Calculated properties

Compound & Space group & Case & Functional & Remark & Result \\
\hline
Co$_{5}$Hf & Cmmm & - & DFT-LDA & - & DOS near E$_{F}$ (about ±0.2 eV) 1.005 states/eV per atom; spin polarization ratio near the Fermi energy -42.78 %; highest spin moment of any atom 1.265 μB \\
Ti$_{2}$ZrLuP$_{2}$ & I4mm & - & r2SCAN+D3(BJ) & - & DOS near E$_{F}$ (about ±0.2 eV) 0.664 states/eV per atom \\
Rh$_{3}$Sb & I4/mmm & - & HSE06 hybrid DFT & - & DOS near E$_{F}$ (about ±0.2 eV) 1.027 states/eV per atom; average v$_{F}$ 3.211 10⁵ m/s \\
Al$_{2}$Mo$_{2}$C & P6$_{3}$/mmc & - & HSE06 hybrid DFT & - & DOS near E$_{F}$ (about ±0.2 eV) 0.244 states/eV per atom \\
CrAu$_{2}$O$_{2}$ & P$\bar{3}$m1 & +1% equibiaxial strain in (0001) & r2SCAN+SOC & doubtful & DOS near E$_{F}$ (about ±0.2 eV) 0.358 states/eV per atom \\
Al$_{2}$InPAs$_{2}$ & Immm & at the lattice parameters of GaAl$_{2}$PAs$_{2}$ & r2SCAN+SOC & - & DOS near E$_{F}$ (about ±0.2 eV) 0.317 states/eV per atom \\
Cu3Au-type InNi$_{3}$ & - & uniaxial [001] strain of +2.4%, laterally clamped & AM05 & - & DOS near E$_{F}$ (about ±0.2 eV) 1.101 states/eV per atom; average v$_{F}$ 2.197 10⁵ m/s; spin polarization ratio near the Fermi energy -48.76 %; highest spin moment of any atom 0.258 μB \\
Sn$_{3}$CuBa & I4mm & under biaxial strain of +1% in the (100) plane, other dimensions fixed & optB88-vdW & - & DOS near E$_{F}$ (about ±0.2 eV) 0.310 states/eV per atom; strain energy per atom 1.768 meV per atom; average in-plane stress (tensile positive) 0.979 GPa \\
CdYAl4 & Immm & - & LDA (VWN) & - & DOS near E$_{F}$ (about ±0.2 eV) 0.332 states/eV per atom \\
Si$_{2}$CGe & P3m1 & +1.6% equibiaxial strain in (0001) & DFT-LDA & - & DOS near E$_{F}$ (about ±0.2 eV) 0.203 states/eV per atom; average v$_{F}$ 4.925 10⁵ m/s; strain energy per atom 4.827 meV per atom; average in-plane stress (tensile positive) 3.578 GPa \\
TaNi6Zn & P-6m2 & - & r2SCAN meta-GGA & - & DOS near E$_{F}$ (about ±0.2 eV) 0.660 states/eV per atom \\
BiHf$_{2}$ & I4/mmm & - & WC & - & DOS near E$_{F}$ (about ±0.2 eV) 0.897 states/eV per atom \\
ZrSc$_{4}$C$_{4}$ & I4/m & - & LAK & - & DOS near E$_{F}$ (about ±0.2 eV) 0.678 states/eV per atom \\
Al$_{4}$Ga$_{3}$Sr & P4/mmm & - & GGA-PBEsol & - & DOS near E$_{F}$ (about ±0.2 eV) 0.243 states/eV per atom; Hill shear modulus 36.96 GPa; polycrystalline Young's modulus (Hill) 92.67 GPa; elastic modulus C$_{11}$ 99.91 GPa; elastic modulus C$_{12}$ 34.21 GPa; elastic modulus C$_{13}$ 45.24 GPa \\
In$_{3}$Sc$_{2}$La & P4/mmm & - & HSE06 hybrid DFT & - & DOS near E$_{F}$ (about ±0.2 eV) 0.471 states/eV per atom \\
Sc$_{2}$Sb & P4/nmm & - & r2SCAN meta-GGA & - & DOS near E$_{F}$ (about ±0.2 eV) 0.863 states/eV per atom; intraband plasma frequency ω$_{p}$ (isotropic average) 2.800 eV; intraband plasma frequency ω$_{p}$ (E ∥ ab) 3.315 eV; c-axis Drude plasma frequency 1.244 eV; direction-averaged ρλ 19.30 10⁻¹⁶ Ω m²; basal-plane ρλ 13.89 10⁻¹⁶ Ω m² \\